CuSrTeF (P4/nmm), I(Te) center
functional: DD-RSH-CAM
(+/-) charge transition level above the VBM: 2.42 eV
(+/-) charge transition level below the CBM: 0.82 eV

HfO2 (Pca21), Hf(i) center
functional: HSE06
(4+/3+) charge transition level above the VBM: 3.63 eV
(4+/3+) charge transition level below the CBM: 2.45 eV
(+/0) charge transition level above the VBM: 4.43 eV
(+/0) charge transition level below the CBM: 1.66 eV